Calculated properties

Crystal & Space group & Case & Theory & Remark & Result \\
\hline
α-ZrI2 & P21/m & O on I's site, site 2e at 0.95 0.25 0.65 & r2SCAN+rVV10 with HSE06 band edges & further charges may be stable & unpaired electrons (charge +1) 0.00; unpaired electrons (charge 0) 1 \\
Pb$_{5}$Ti$_{5}$O$_{14}$ & P1 & Ti vacancy (VTi), under growth conditions most conducive to the defect, on the 1a site at (0.62, 0.96, 0.8) & r2SCAN with HSE06 band edges & further charges may be stable; Its formation energy is below zero at every Fermi level, so either the crystal takes up this defect in bulk, or a competing phase that would limit it isn't listed & formation energy with Fermi level at valence band top (charge +2) -3.78 eV; formation energy with Fermi level at valence band top (charge 0) -2.72 eV; formation energy with Fermi level at valence band top (charge -2) -1.21 eV \\
Li$_{2}$LaTa$_{2}$O$_{7}$ & I4/mmm & (103) slab, terminated by a half layer of O over O and Li & r2SCAN meta-GGA & - & outer atoms move out from slab middle (O) 0.08 Å \\
Y$_{2}$MoO$_{6}$ & P4$_{2}$/mnm & (100) slab, terminated by O over 2 O, from the bulk band edges & HSE06 hybrid DFT & - & electron affinity 5.0 eV \\
CuAlS2 & P-4m2 & (001) surface, ending in half a plane of Cu over S & r2SCAN meta-GGA & - & surface energy 0.5 J/m2 \\
SrZnCr2O8 & R-3 & (10-14) surface, ending in O over O, O, O and SrZnCr2, from the bulk band edges & r2SCAN meta-GGA & - & ionization energy 8.2 eV \\
Cr$_{3}$B$_{2}$ & P4/mbm & (100) slab, terminated by a half layer of Cr over B & r2SCAN meta-GGA & - & outer atoms move out from slab middle (Cr) 0.22 Å \\
sanbornite (BaSi$_{2}$O$_{5}$) & - & substitutional K impurity at the Ba site (KBa) & r2SCAN with HSE06 band edges & further charges may be stable & zero phonon line (electron capture at charge 0) 4.78 eV; relaxation energy (electron capture at charge 0) 1.45 eV; mean phonon energy (electron capture at charge 0) 80 meV; classical barrier to nonradiative capture (electron capture at charge 0) 1.91 eV; emission peak if radiative (electron capture at charge 0) 3.33 eV; emission width at 300 K (electron capture at charge 0) 0.84 eV \\
SrPdF4 & I4/mcm & (100) surface, ending in 2 F over SrPd, from the bulk band edges & HSE06 hybrid DFT & - & ionization energy 7.7 eV \\
YPtSb & F-43m & (110) surface, ending in YPtSb over YPtSb, from the bulk band edges & HSE06 hybrid DFT & - & ionization energy 3.7 eV \\
Sr6TiO8 & Fm-3m & Li on Sr's site, in the growth that favours it most & r2SCAN with HSE06 band edges & - & formation energy with Fermi level at valence band top (charge +1) 0.53 eV; formation energy with Fermi level at valence band top (charge 0) 1.29 eV; formation energy with Fermi level at valence band top (charge -1) 2.39 eV \\
Li$_{3}$BN$_{2}$ & P2$_{1}$/c & - & r2SCAN with HSE06 band edges & - & p type limit above valence band 1.37 eV; n type limit below conduction band 0.87 eV \\
ordered Rb$_{0.5}$K$_{0.5}$FeP & P4mm & - & r2SCAN+rVV10 & - & formation energy -0.4 eV/atom \\
C$_{5}$H$_{5}$CoN$_{5}$O$_{3}$ & P$\bar{1}$ & (001) slab, terminated by H over HO & r2SCAN+rVV10 & - & moment within spheres of topmost atoms (Co) 2.54 μB \\
chalcopyrite ZnGeAs$_{2}$ & - & As self-interstitial (As$_\text{i}$) & r2SCAN with HSE06 band edges & - & transition level above valence band (+1/0) 0.50 eV; transition level below conduction band (+1/0) 0.53 eV; transition level above valence band (0/-1) 0.70 eV; transition level below conduction band (0/-1) 0.34 eV \\
K$_{3}$B$_{6}$O$_{10}$Br & R3m & B self-interstitial (B$_\text{i}$) & r2SCAN with HSE06 band edges & - & unpaired electrons (charge +3) 0.00; unpaired electrons (charge +1) 0.00; unpaired electrons (charge 0) 1; unpaired electrons (charge -1) 0.00; unpaired electrons (charge -2) 1 \\
CuHPO$_{4}$ & R$\bar{3}$ & (02$\bar{2}$1) slab, terminated by O (out of CuO) over H, 3 O, P, Cu (out of CuO), O, O, HPO, CuO, Cu, HPO, O, 2 O, 2 O, O, HPO, Cu, CuO, HPO, O, O and CuO, from the bulk band edges & r2SCAN meta-GGA & - & electron affinity 5.8 eV \\
Zn$_{0.25}$Mg$_{0.75}$SiP$_{2}$ & I$\bar{4}$2d & random substitutional alloy & r2SCAN meta-GGA & - & volume 20 Å³/atom \\
CuZrF$_{6}$ & P$\bar{1}$ & - & r2SCAN meta-GGA & - & volume 14 Å³/atom \\
La$_{4}$PTe$_{2}$S & P2/m & (111) slab, terminated by 2 La over PTe$_{2}$S & r2SCAN+rVV10 & - & work function 2.7 eV \\
YbMn$_{4}$Al$_{8}$ & I4/mmm & (110) slab, terminated by 2 Mn over 2 Al and, on the other side, terminated by 2 Al over 2 Al and YbMn$_{2}$ & r2SCAN meta-GGA & - & mean surface energy 1.73 J/m²; mean tensile surface stress averaged over directions 0.7 N/m \\
hexagonal GeO$_{2}$ & - & substitutional B impurity at the Ge site (BGe) & HSE06 hybrid DFT & the host may rearrange around B_Ge(+1); shallow levels aren't counted & highest stable charge 1 e \\
WP2 & Cmc21 & neutral W vacancy, W-rich & r2SCAN meta-GGA & - & unrelaxed formation energy 3.50 eV; change of net moment 0.0 μB \\
4H-SiC & - & substitutional K impurity at the C site (KC), Wyckoff position 2b at (1/3, 2/3, 0.44) & HSE06 hybrid DFT & further charges may be stable & transition level above valence band (-1/-2) 2.81 eV; transition level below conduction band (-1/-2) 0.33 eV \\